Simulation summary

## CoCu2Al4, (100) film, about 12 Å thick (on the ordered crystal's own axes), with In for the outermost Al
HSEsol results
work function: 4.04 eV

## orthorhombic NaGaBr4 (No. 62), point defect S_Br (site 1 of 3), sublattice concentration 1/16
B3LYP results
calculated widest gap near the Fermi level: 2.302 eV
calculated gap between filled and empty levels: 2.290 eV
net spin moment of the cell: 1 μB
largest spin moment on one atom: 0.541 μB

## monoclinic In3Al2NP4 (No. 8), neutral point defect In_i, simulation box of 30 atoms
r2SCANh results
remark: doubtful: a hybrid seldom loses a moment, so this one has probably kept a false state from its start
net spin moment of the cell: 0.000 μB
largest spin moment on one atom: 0.000 μB

## (001) tetragonal Sc4TiSb5 surface (No. 139), 14.4 Å thick layer
HSE06 results
remark: doubtful: it includes the strain energy of another functional's geometry
surface energy: 0.54 J/m2

## orthorhombic Y3As2PO12 (No. 21)
HSE06 results
formation energy: -2.60 eV/atom

## orthorhombic SnZnSe2 (No. 59), neutral point defect O_i, simulation box of 32 atoms
rMS-RPBEl results
remark: doubtful
net spin moment of the cell: 0.444 μB
largest spin moment on one atom: 0.038 μB

## hexagonal SrPt6Ga4 (No. 187), point defect Pb_Ga (9-fold site), sublattice concentration 1/12
r²SCAN results
lattice constant a: 7.382 Å
lattice constant c: 4.004 Å
mean distance from the doped site to its 9 nearest neighbours: 2.758 Å
change in volume per atom: 2.655 %

## monoclinic Ga2AlBAs4 (No. 8)
PBEsol results
bulk modulus: 81 GPa